We ran HSE06 on r²SCAN geometries on an O atom (bonded to 3 Ga; 2.85 Å from the defect) at an O vacancy holding one H (charge -1; as H on metal; the missing O was bonded to 2 Ga and 1 Zn; nearest metals Ga at 1.7 Å, Zn at 2.0 Å, Ga at 2.5 Å, Zn at 3.0 Å and Ga at 3.1 Å) in a-GaZnO (Ga:Zn = 2:1) (remark: such values missed their lab check; a learned potential made the glass; metals trap two of the electrons) and found that its ¹⁷O quadrupole coupling C_Q (eQV_zz/h) is 5.32 MHz.
We ran LAK on r²SCAN geometries on an O atom (neighbours Ga at 1.86 Å (which has 4 O), In at 2.09 Å (5 O), In at 2.18 Å (4 O); 2.62 Å from the defect) at an O vacancy holding one H (charge -1; as H on metal; the missing O was bonded to 2 In and 1 Ga; nearest metals In at 1.6 Å, Ga at 1.8 Å, In at 2.5 Å, Ga at 3.1 Å and Ga at 3.3 Å) in a-InGaO (In:Ga = 1:2) (remark: such values missed their lab check; a learned potential made the glass; metals trap two of the electrons, and in HSE06 such forms are almost never as stable as charge +1) and found that its ¹⁷O quadrupole coupling C_Q (eQV_zz/h) is 3.98 MHz and its η (EFG) is 0.74.
We ran LAK on r²SCAN geometries on an O atom (bonded to 3 In and 1 Zn; 2.87 Å from the defect) at interstitial H (charge +1; as a hydroxyl; nearest metals In at 2.6 Å, Ga at 2.6 Å, In at 2.7 Å, In at 3.1 Å and In at 3.2 Å) in non-crystalline In–Ga–Zn oxide with [In]:[Ga]:[Zn] = 2:1:3 (remark: such values missed their lab check; a learned potential made the glass; includes a lasting rearrangement of the glass) and found that its ¹⁷O quadrupole coupling C_Q (eQV_zz/h) is 2.13 MHz.
We ran HSE06 on r²SCAN geometries on an O atom (bonded to 2 In and 2 Ga; 3.76 Å from the defect) at interstitial H (charge +1; as a hydroxyl; nearest metals In at 2.5 Å, Zn at 2.5 Å, Zn at 2.8 Å, In at 2.9 Å and In at 3.0 Å) in non-crystalline In–Ga–Zn oxide with [In]:[Ga]:[Zn] = 3:2:1 (remark: such values missed their lab check; a learned potential made the glass) and found that its ¹⁷O quadrupole coupling C_Q (eQV_zz/h) is 2.89 MHz.
We ran LAK on r²SCAN geometries on an O atom (bonded to 4 Zn; 3.22 Å from the defect) at an O vacancy holding one H (charge +1; as H on metal; the missing O was bonded to 1 Ga and 3 Zn; nearest metals Zn at 1.8 Å, Zn at 1.9 Å, Zn at 2.8 Å, Ga at 3.0 Å and Zn at 3.2 Å) in a-GaZnO (Ga:Zn = 1:2) (remark: such values missed their lab check; a learned potential made the glass; includes a lasting rearrangement of the glass) and found that its ¹⁷O quadrupole coupling C_Q (eQV_zz/h) is 2.51 MHz.
We ran DFT-r2SCAN on an O atom (bonded to 3 Ga at 1.86 to 2.05 Å) in non-crystalline In–Ga–Zn oxide with [In]:[Ga]:[Zn] = 1:4:1 (sample 8, generated by quenching, no defect introduced) (remark: such values missed their lab check; a learned potential made the glass) and found that its ¹⁷O quadrupole coupling C_Q (eQV_zz/h) is 5.12 MHz and its η (EFG) is 0.36.
We ran LAK on r²SCAN geometries on an O atom (bonded to 4 Ga; to 3 Ga without the defect; 3.40 Å from the defect) at an O vacancy holding one H (charge +1; as H on metal; the missing O was bonded to 3 Ga; nearest metals Ga at 1.8 Å, Ga at 2.0 Å, Ga at 2.1 Å, Ga at 3.1 Å and Ga at 3.6 Å) in a-InGaO (In:Ga = 1:5) (remark: such values missed their lab check; a learned potential made the glass) and found that its ¹⁷O quadrupole coupling C_Q (eQV_zz/h) is -2.17 MHz.
When an O atom (bonded to 2 Ga and 1 Zn; 3.94 Å from the defect) at an O vacancy (charge 0; the missing O was bonded to 3 Ga and 1 Zn; nearest metals Ga at 1.4 Å, Ga at 1.8 Å, Zn at 2.6 Å, Ga at 2.8 Å and Ga at 3.5 Å) in amorphous Ga-Zn oxide (Ga:Zn = 5:1) is calculated with DFT-r2SCAN (remark: such values missed their lab check; a learned potential made the glass; includes a lasting rearrangement of the glass), the ¹⁷O quadrupole coupling C_Q (eQV_zz/h) is -5.12 MHz and the η (EFG) is 0.54.
When an O atom (bonded to 1 Ga and 3 Zn; 3.76 Å from the defect) at interstitial H (charge +1; as a hydroxyl; nearest metals Zn at 2.3 Å, Ga at 2.3 Å, Zn at 2.4 Å, Ga at 2.6 Å and Ga at 2.6 Å) in a-GaZnO (Ga:Zn = 1:1) is calculated with LAK on r²SCAN geometries (remark: such values missed their lab check; a learned potential made the glass), the ¹⁷O quadrupole coupling C_Q (eQV_zz/h) is 2.09 MHz.
We ran DFT-r2SCAN on an O atom (bonded to 2 In and 1 Ga at 1.84 to 2.10 Å) in non-crystalline In–Ga–Zn oxide with [In]:[Ga]:[Zn] = 2:3:1 (sample 7, generated by quenching, no defect introduced) (remark: such values missed their lab check; a learned potential made the glass) and found that its ¹⁷O quadrupole coupling C_Q (eQV_zz/h) is 3.97 MHz and its η (EFG) is 0.37.
We ran HSE06 on r²SCAN geometries on an O atom (bonded to 2 In and 2 Zn at 1.99 to 2.22 Å) in amorphous In-Zn oxide (In:Zn = 1:2) (defect-free, quenched sample 5) (remark: such values missed their lab check; a learned potential made the glass) and found that its ¹⁷O quadrupole coupling C_Q (eQV_zz/h) is 2.66 MHz.
When an O atom (bonded to 3 In at 2.09 to 2.22 Å) in a-InGaO (In:Ga = 2:1) (sample 8, generated by quenching, no defect introduced) is calculated with HSE06 on r²SCAN geometries (remark: such values missed their lab check; a learned potential made the glass), the ¹⁷O quadrupole coupling C_Q (eQV_zz/h) is 6.23 MHz.
When an O atom (bonded to 2 In and 2 Zn; 3.78 Å from the defect) at interstitial H (charge +1; as a hydroxyl; nearest metals In at 2.6 Å, In at 2.6 Å, In at 2.7 Å, Zn at 2.8 Å and Zn at 2.9 Å) in a-InZnO (In:Zn = 2:1) is calculated with DFT-r2SCAN (remark: such values missed their lab check; a learned potential made the glass), the ¹⁷O quadrupole coupling C_Q (eQV_zz/h) is 2.96 MHz and the η (EFG) is 0.65.
When an O atom (bonded to 3 In and 1 Zn; 3.64 Å from the defect) at an O vacancy with one H 2.1 Å away (charge -1; as H on metal; the missing O was bonded to 1 In and 3 Zn; the metals nearest to the vacant site are Zn at 1.6 Å, Zn at 1.9 Å, In at 2.0 Å, Zn at 2.7 Å and Zn at 3.3 Å) in non-crystalline In–Ga–Zn oxide with [In]:[Ga]:[Zn] = 3:1:1 is calculated with LAK on r²SCAN geometries (remark: such values missed their lab check; a learned potential made the glass; it may ionize in a larger cell; metals trap two of the electrons, and in HSE06 such forms are almost never as stable as charge +1), the ¹⁷O quadrupole coupling C_Q (eQV_zz/h) is 2.16 MHz.
When an O atom (bonded to 3 Ga at 1.84 to 2.04 Å) (the lower in coupling of 2 such) in Ga2O3 (amorphous) (sample 7, generated by quenching, no defect introduced) is calculated with DFT-r2SCAN (remark: such values missed their lab check; a learned potential made the glass), the ¹⁷O quadrupole coupling C_Q (eQV_zz/h) is 4.68 MHz and the η (EFG) is 0.57.